DFT results

tetragonal intermetallic Fe2ZnAl (P4/mmm)
functional: r2SCAN
DOS within ~0.4 eV of E_F: 0.545 states/eV per atom
spin polarisation near the Fermi level: -38.10 %
largest atomic spin magnetic moment: 2.608 μB

monoclinic HfZrTaSi6 (hafnium zirconium tantalum silicide) (P2)
functional: HISS
DOS within ~0.4 eV of E_F: 0.206 states/eV per atom

tetragonal intermetallic Pt6AgSn (P4/mmm)
functional: LDA
DOS within ~0.4 eV of E_F: 0.866 states/eV per atom

hexagonal ZrTe (zirconium telluride) (P-6m2), Sc_Zr defect, 1/18 substitution
functional: PBEsol
DOS within ~0.4 eV of E_F: 0.341 states/eV per atom